Computed values

| Compound | Space group | Case | Functional | Computed direct band gap [eV] | observed |
|---|---|---|---|---|---|
| BiAs7S12 | Pm | +1.6% biaxial strain in the (010) plane, other dimensions held | DFT-LDA | 0.829 | - |
| BiOF | R-3m | +3% shear strain between [1-100] and [0001] | r2SCANh | 4.419 | unstrained BiOF (matlockite (PbFCl) type, P4/nmm): band gap 3.6 eV |